Computed values

Within r²SCAN, Zr7As4 (space group C2/m) is found to have a net magnetic moment of 0.00 μB per atom.

The (221) surface of Ti6ZnSb (space group Pm-3) was studied in r²SCAN, where its surface energy equals 1.77 J/m².

TiZr₂N₂ (space group Immm, no. 71) was studied in r²SCAN, where its formation energy equals -1.54 eV per atom.

Within r²SCAN, Hf₄GaN₃ (space group P6₃/mmc, no. 194) is found to have a net magnetic moment of 0.00 μB per atom.

Within PET-MAD, Y3As2Te (space group P-3m1) (temperature: 1200) is found to have a difference between the largest and the smallest expansion along the cell's axes, from 300 K to 1200 K, in dynamics under a universal potential of 1.8 10⁻⁶/K.

Within r2SCAN+rVV10, a neutral vacant tellurium site in BiTlTe₂ (space group R-3m, no. 166) is found to have a change of the net moment by a vacancy of 0.00 μB.

The (100) surface of Sc3GaC (space group Pm-3m) was studied in r²SCAN (remark: on the Sc2C side of (100), with the saddle 1.76 eV below the gas), where its barrier to splitting gaseous N2 in r2SCAN equals 0.00 eV.

Within r2SCAN+U, VSnO₄(010) surface (space group Cmmm, no. 65) is found to have an adsorption energy of NH3 on a metal or metalloid ion of -1.20 eV.

Within r2SCANh, Al₃₅GaAs₁₈P₁₈ (space group Pm, no. 6) is found to have a formation energy of -0.70 eV per atom.

Within HSE06, PoO2 (space group Fm-3m) is found to have a net magnetic moment of 0.00 μB per atom.

Within HSE06, GaCdAsS (space group R3m, no. 160) is found to have a net magnetic moment of 0.00 μB per atom.

Within the study of adsorption in HSE06+D4 (starting from r2SCAN's structures), AgPS(100) surface (space group Pnma, no. 62) is found to have an adsorption energy of O by HSE06+D4 of 0.79 eV, an adsorption energy of S by HSE06+D4 of 0.44 eV and an adsorption energy of O less that of S by HSE06+D4 of 0.341 eV.

1:2 ordered perovskite Nb₂CaBa₃O₉ was studied in HSE06, where its theoretical least direct gap equals 4.42 eV.

Within the RPA on parting layers (on PBEsol's orbitals, with r2SCAN+rVV10's spacing and relaxation), SnPbS₂ (space group P2₁/m, no. 11) is found to have an exfoliation energy by the RPA of 29.7 meV/Å².

TiZr₃N₄ (space group R-3m, no. 166) (compare: mixture) was studied in LDA against the same mixture relaxed again, where its energy in LDA above the mixture of its competing phases equals 39 meV per atom.

Within HSE06, MoSn₁₁Sr₄O₁₆ (space group P1, no. 1) is found to have a theoretical band gap of 1.45 eV.

GaSmTe₂ (space group R-3m, no. 166) was studied in r2SCAN+rVV10 (remark: 4f moments left out), where its net magnetic moment equals 0.00 μB per atom.

Ta₂La₃N₆ (space group I4/mmm, no. 139) was studied in r²SCAN, where its bulk modulus equals 172 GPa.

PdNiSi₂(110) surface (space group Pmc2₁, no. 26) was studied in r²SCAN, where its adsorption energy of whole H2O in r2SCAN equals -0.49 eV.

Within r²SCAN, Nb₅Sr₄O₁₅(40-1) surface (space group C2/m, no. 12) is found to have a surface energy of 1.19 J/m².

Within r2SCAN, initial state alone, Cu₉Pd₂La₃ (space group Immm, no. 71) (element: Pd) is found to have a mean initial-state estimate of the Pd 3d5/2 binding energy of 335.66 eV and a range of the initial-state estimates of Pd 3d5/2 over the sites of 0.00 eV.

HgIn3 (space group P63/mmc) was studied in r2SCAN+rVV10, where its formation energy equals 0.02 eV per atom.

Cu2CdSiTe3S (space group Cm) was studied in r2SCAN+rVV10, where its shear modulus equals 25 GPa and its Young's modulus equals 66 GPa.

Ga₄Cr(110) surface (space group Im-3m, no. 229) was studied in r²SCAN (remark: on (110), O next to Cr and Ga, H to Cr), where its energy of H2O's fragments side by side in r2SCAN equals -1.38 eV.

InHg₂Br (space group Cmcm, no. 63) was studied in r2SCAN+rVV10, where its shear modulus equals 5 GPa and its Young's modulus equals 15 GPa.

Within HSE06+D3, Y12In11AsS36 (space group Pm) is found to have a net magnetic moment of 0.00 μB per atom.

Hf₇Sr₂O₁₆ (space group R-3, no. 148) was studied in PBE0, where its band gap by PBE0 equals 6.90 eV.

Within HSE06, Ru₂SeS₃ (space group P2₁, no. 4) is found to have a theoretical band gap of 1.46 eV.

Within r2SCAN+rVV10, In₄SbSe₃ (space group I4/mmm, no. 139) is found to have a shear modulus of 27 GPa and a Young's modulus of 70 GPa.

Within r2SCAN+rVV10, Sc₂SbI₂ (space group R-3m, no. 166) is found to have a bulk modulus of 29 GPa.

Within r²SCAN, Lu₅Ge₃ (space group P6₃/mcm, no. 193) is found to have a bulk modulus of 83 GPa.

SbB₃O₆ (space group C2, no. 5) was studied in G₀W₀@r2SCAN, before the exciton, where its theoretical band gap by G0W0, before the exciton equals 6.55 eV.